Simulation summary

Within r2SCAN, an Ag-on-Pb substitution (next to 2 S and 4 Se) in Pb2 S1 Se1 [P4mm, no. 99] (1-in-16 replacement) is found to have a substitutional energy of 1.60 eV.
A sheet of BiSbTe3 [P2/m] (1 layer) was studied in PBE0@PBE, where its electron affinity χ equals 3.81 eV.
The (101̄0) surface plane of wurtzite MgO (film thickness 5.7 Å) was studied in PBEsol, where its valence band maximum below the vacuum level equals 5.62 eV. When MgO (Fm-3m) is measured, the ionisation energy is 6.7 eV (MIES).
The (100) surface plane of Cl4 Mg1 Na2 [Pbam, no. 55] (film thickness 6.9 Å) was studied in PBEsol, where its electron affinity χ equals 2.82 eV.